Simulation summary

Cr₂In (I4/mmm) by vdW-DF3-opt1 (remark: without LO-TO splitting) => highest zone-center phonon 353 cm-1
CuInSSe (I2₁2₁2₁), ε_[001] = -0.75%, uniaxial by DFT-r2SCAN (remark: without LO-TO splitting) => highest zone-center phonon 300 cm-1
CuGeSiP3 (Cm) by DFT-r2SCAN (remark: without LO-TO splitting) => highest zone-center phonon 503 cm-1
Nb2Ni (Fmmm) by DFT-PBEsol (remark: without LO-TO splitting) => highest zone-center phonon 236 cm-1
CdTa2O6 (Imm2) by DFT-PBEsol (remark: without LO-TO splitting) => highest zone-center phonon 923 cm-1
barium zirconium selenide (BaZrSe₃) (Cmmm) by DFT-r2SCAN (remark: without LO-TO splitting) => highest zone-center phonon 233 cm-1
α-boron (R3̄m), ε_[112̄0] = +0.75%, uniaxial by DFT-PBEsol (remark: without LO-TO splitting) => highest zone-center phonon 1179 cm-1
Ba₂Lu₂O₅ (P4/mmm) by MACE-MPA-0 (machine-learned potential) (remark: without LO-TO splitting) => highest zone-center phonon 691 cm-1
PdAl₂ (Fm3̄m) by DFT-PBEsol (remark: without LO-TO splitting) => highest zone-center phonon 284 cm-1
MgMo2Au3 (P4/mmm) by SevenNet-l3i5 (machine-learned potential) (remark: without LO-TO splitting) => highest zone-center phonon 281 cm-1
IrAuIn₂ (Fm3̄m) by DFT-PBEsol (remark: without LO-TO splitting) => highest zone-center phonon 146 cm-1
FeCu2In4 (I4/mmm) by DFT-r2SCAN (remark: not the ground state; without LO-TO splitting) => highest zone-center phonon 214 cm-1
Ti₃Zn₂Ga (P4/mmm), biaxially strained by -0.75% in the (001) plane by DFT-HSE06 (remark: without LO-TO splitting) => highest zone-center phonon 253 cm-1
MoSiGe (P3₂12), biaxially strained by +0.75% in the (0001) plane by DFT-HSE06 (remark: without LO-TO splitting) => highest zone-center phonon 370 cm-1
Ti₃Ta₃Al₂C₄ (P3̄m1) by DFT-PBEsol (remark: without LO-TO splitting) => highest zone-center phonon 674 cm-1
In₂AlPSb₂ (I4̄m2) by DFT (LDA) (remark: without LO-TO splitting) => highest zone-center phonon 335 cm-1
Ca₄As₂ClI (R3̄m) by DFT-PBEsol (remark: without LO-TO splitting) => highest zone-center phonon 237 cm-1
Na₅BiF₈ (C2/m), cell parameters taken from Ag₅BiF₈ by DFT-PBEsol (remark: without LO-TO splitting) => highest zone-center phonon 420 cm-1
SrPt₃In₂ (P6/mmm) by PET-MAD-S 1.6 (machine-learned potential) (remark: without LO-TO splitting) => highest zone-center phonon 217 cm-1
MoIn4 (Im-3m) by HISS (remark: without LO-TO splitting) => highest zone-center phonon 245 cm-1
BeHgZn₂S₄ (I4̄2m) by PET-OMat-S (machine-learned potential) (remark: without LO-TO splitting) => highest zone-center phonon 516 cm-1
In₂AlN₃ (P3m1), biaxially strained by -3% in the (0001) plane by DFT-r2SCAN (remark: without LO-TO splitting) => highest zone-center phonon 784 cm-1
HfSSe (P21/m) by rVV10 (remark: without LO-TO splitting) => highest zone-center phonon 298 cm-1
IrGe (P63/mmc) by DFT-PBEsol (remark: without LO-TO splitting) => highest zone-center phonon 218 cm-1